compound & space group & functional & shear modulus μ [GPa] & Young's modulus of elasticity [GPa] \\
\hline
Pr2O2S & I4/mmm & r²SCAN+rVV10 & 20 & 55 \\
Be4MgSe5 & Cmc2_1 & r²SCAN+rVV10 & 42 & 105 \\
Be8Ni4Si & I4/m & r²SCAN & 113 & 279 \\
HfPt4TiZr2 & Cm & r²SCAN & 56 & 153 \\